an N dangling bond (backed by three Ga) with O in place of the N near the interface of Al2O3 on Al0.25Ga0.75N(0001) (1.2 Å into the Al0.25Ga0.75N from interface 2, the N face, (000-1), of Al0.25Ga0.75N against Al2O3) was studied in HISS (remark: one site in one model; not checked against measurements), where its passivation reaction energy (negative if exothermic) exchanging atoms with O2 molecules and N2 molecules (Fermi level at mid-gap of Al0.25Ga0.75N) equals -4.17 eV.

an N dangling bond (backed by three Ga) with O in place of the N near the interface of SiO2 on the polar faces of GaN (d = 1.1 Å into GaN, interface 2: N-polar GaN(000-1)/SiO<sub>2</sub>) was studied in HSE06 hybrid DFT (remark: one site in one model; not checked against measurements), where its passivation reaction energy (negative if exothermic) exchanging atoms with O2 molecules and N2 molecules (Fermi level at mid-gap of GaN) equals -4.41 eV.

Within HSE06 hybrid DFT, an N dangling bond (backed by three Ga) with O in place of the N near the interface of Al2SiO5 on GaN(0001) (d = 1.2 Å into GaN, interface 2: N-polar GaN(000-1)/Al<sub>2</sub>SiO<sub>5</sub>) (remark: one site in one model; not checked against measurements) is found to have a passivation reaction energy (negative if exothermic) exchanging atoms with O2 molecules and N2 molecules (Fermi level at mid-gap of GaN) of -4.36 eV.